Simulation summary

formula	space group	system	theory	remark	isotropic hf interaction constant a of ⁶⁹Ga [MHz]	anisotropic part (A∥ − a$_{iso}$)/2 of the ⁶⁹Ga hyperfine interaction [MHz]
beta-Ga$_{2}$O$_{3}$	C2/m, No. 12	Be–S defect pair (Be$_\text{Ga}$–S$_\text{O}$), charge 0, spin 1/2, on the Ga site with 4 O at a mean 1.84 Å and the O site with 3 Ga at a mean 1.91 Å, about Cs symmetry, nucleus: Ga with 5 O at 1.93 to 2.11 Å and 1 S at 2.32 Å, 2.32 Å from the atom with the most spin, mean of 2 alike	HSE06 hybrid DFT	this charge is never the stable one; the isotropic part lacks core polarization	-50.9	-0.82
wurtzite GaN	-	Al–B defect pair (Al$_\text{Ga}$–B$_\text{Ga}$), charge +1, spin 1/2, about Cs symmetry, nucleus: Ga with 4 N at 1.93 to 2.05 Å, 5.21 Å from the atom with the most spin	HSE06 hybrid DFT	the isotropic part lacks core polarization	-7.13	1.24